Simulation summary

According to r2SCAN meta-GGA, an interstitially incorporated O2 molecule in amorphous indium-gallium oxide (In:Ga molar ratio of 2:1) (charge -2, as a peroxide ion, with O bonded to Ga at 2.00 Å, In at 2.14 Å, and O bonded to Ga at 2.11 Å, In at 2.19 Å) (remark: a learned potential made the glass) has an oxygen–oxygen bond length of 1.466 Å, a highest harmonic wavenumber of the defect with the host atoms frozen of 901 cm-1 and an average Bader effective charge of the O in question of -0.70 e.
According to r2SCAN meta-GGA, the 13 non-hydroxyl O atoms (those within 4 Å of the defect) at interstitial H (charge +1; as a hydroxyl; nearest metals Zn at 2.4 Å, Zn at 2.4 Å, In at 2.5 Å, Zn at 2.8 Å and In at 2.9 Å) in non-crystalline In–Ga–Zn oxide with [In]:[Ga]:[Zn] = 5:1:6 (remark: not checked against measurements; a learned potential made the glass; without the cell's charged background, about 0.2 eV higher per unit of positive charge) has a mean O 1s ΔBE (initial state, same atoms, defective minus defect-free) of 0.05 eV.
At the RPBE//rev-vdW-DF2 level, the surface reaction CH2CCH2_ads → CH2CCH_ads + H_ads on single-crystal Mo(111) shows an activation energy from the adsorbed reactant of 0.51 eV and an ETS − E(gas-phase reactant) of -1.19 eV.
At the HSE06 ΔSCF on r2SCAN+rVV10 geometries level, a C atom (bonded to 3 H and N; C-N 1.46 Å) of intact adsorbed Hf(NMe2)4 on NH2/NH-terminated a-Si3N4 (4.3 NH2 nm⁻², 4.3 NH nm⁻²) (adsorption density 0.86 nm⁻²) (remark: its lab check passed, but had no case like this; one small patch, and a learned potential made the glass; the surface is metastable, as it has a lower form; a bond of the surface opens) shows a binding energy Eb of the carbon 1s level with respect to the vacuum level of the surface without adsorbates (calibrated to one measured line) of 289.27 eV.
At the r2SCAN+rVV10 level, one Ar atom in sp²-bonded amorphous BN (diffusion bottleneck of a single cell, in an B9N9 ring, centered 2.13 Å from the closest atom of the guest-free glass, closest contact d(Ar–N) = 2.53 Å) (remark: not checked against measurements; the glass is a bond-switching model; bonds of the glass change) shows an energy barrier for permeation from the gas phase to the highest saddle point on the most favourable path through the glass of 1.52 eV and a zero-point energy correction to the permeation barrier of 0.03 eV.
At the HSE06 hybrid DFT level, a substitutional gallium impurity at the indium site in ordered In0.125Al0.875N [Cm, #8] (atomically ordered alloy) shows a stable dopant charge state q (the only one) of 0.00 e.
At the DD-r2SCAN level, a substitutional tungsten impurity at the hafnium site in ordered Hf0.5Zr0.5O2 [Pc, #7] (net magnetization 1 μB (q = +1), 2 μB (q = 0)) shows a (+/0) defect level above the top of the valence band of 3.69 eV and a (+/0) defect level below the bottom of the conduction band of 2.64 eV.
According to r2SCAN+rVV10, wurtzite-structure GaN with 4.17% of its cation sites occupied by Y (zero stress, one Ga46Y2N48 special quasirandom structure (SQS)) (remark: not checked against measurements) has a thickness coupling coefficient kt² of 2.3 %.
At the HISS level, Mg on Si's site next to interstitial H in α-quartz SiO2 [P3221] (net spin 1 μB at charge +2 and 0 μB at charge +1) (remark: it has rearranged away from the named sites; the same atoms are lower as another defect; such values missed their lab check) shows a Franck–Condon shift dFC in charge state +2, from the geometry of charge state +1 of 1.57 eV, a mean number of phonons emitted (Huang–Rhys factor) on relaxing in charge state +2 from the charge +1 geometry of 36, an effective phonon energy ħΩ in charge state +2, along the +2/+1 configuration coordinate of 37 meV, a Franck–Condon shift dFC in charge state +1, from the geometry of charge state +2 of 1.78 eV, a mean number of phonons emitted (Huang–Rhys factor) on relaxing in charge state +1 from the charge +2 geometry of 35 and an effective phonon energy ħΩ in charge state +1, along the +2/+1 configuration coordinate of 45 meV.
According to RPBE//r2SCAN+rVV10, the reaction phenol → OPh* + H* (by O-H scission, with the H going to the surface's N) on pristine (100) surface of TiN (1.16 nm² periodic slab model) (remark: not checked against measurements) has an energy of the adsorbed products relative to the separated reactants of 0.31 eV.
According to LAK on r2SCAN geometries, a Ga atom (bonded to 4 O; 3.60 Å from the defect) at an O vacancy (charge +2; the missing O was bonded to 2 In and 1 Ga; nearest metals In at 2.3 Å, In at 2.5 Å, Ga at 3.0 Å, In at 3.2 Å and Ga at 3.4 Å) in amorphous InGaZnO4 (remark: such values missed their lab check; a learned potential made the glass) has a gallium-71 quadrupolar coupling C_Q of 30.5 MHz.
At the r2SCAN+rVV10//rev-vdW-DF2 level, Si2H6* → 2 SiH3* on Cl-precovered Rh(111) (6.0 Cl/nm²) (periodic surface cell of 1.01 square nanometres) (remark: the same calculation in rev-vdW-DF2 missed its lab check on clean surfaces' barriers; a bond is so stretched that an adsorbate may be little more than its pieces; an adsorbed state may be short-lived; the path may rise further; only an estimate, as no saddle converged; the slab's lower magnetic state isn't used; further bonds break past the saddle) shows a reverse Ea relative to isolated adsorbed products of 3.89 eV.
At the r2SCAN+rVV10 level, the reaction Zr-O + H2O → Zr-OH + H-O of one molecule with one Zr-O bond in a-ZrO2 (single 1.99 Å bond picked for low TS energy, attacked Zr 6-fold coordinated by O, leaving O 2-fold coordinated by Zr, bond angle at that O 119°) (remark: a learned potential made the glass; other bonds change too; rough, as the saddle's unstable mode wasn't resolved; the attacked bond doesn't fully break) shows a transition-state ΔZPE with respect to the free molecule and the bare glass of 0.05 eV.
At the DFT-LDA level, polar Pca2₁ HfO2 containing Y on 12.5% of cation sites together with compensating O-site vacancies on 3.12% of O sites ((111) film, in-plane biaxial strain +2%, a single quasi-random Hf28Y4O62 configuration) (remark: not checked against measurements; the polar phase is strongly distorted) shows a lattice constant a of 5.211 Å, a cell length b of 5.060 Å and a lattice constant c of 5.087 Å.
At the rev-vdW-DF2//r2SCAN+rVV10 level, the reaction [C4H9S]* + HfCl4 → Cl* + [C4H9S]HfCl3 at a full inhibitor layer of butanethiol (bound by BuSH → C4H9S* + ½ H2; 6.1 per nm²) on bare Co(0001) (1.47 nm² cell) (remark: not checked against measurements; the separated products may be too high) shows a reaction energy between isolated reactants and isolated products of 1.02 eV.
At the LDA on r2SCAN+rVV10 geometries level, a free-standing (01-12) film of 6 cation layers cut from α (corundum, R-3c) Ga2O3 (indexed on a 5.0 × 5.0 × 13.4 Å cell, bare) (remark: not checked against measurements) shows an E_surf (mean of both faces) of 1.60 J m⁻², an energy relative to the bulk β (C2/m) phase of 437.4 meV per cation, an energy of the crystal that it was cut from relative to the bulk β (C2/m) phase of -6.1 meV per cation and an absolute vacuum-level difference between the two surfaces of 0.00 eV.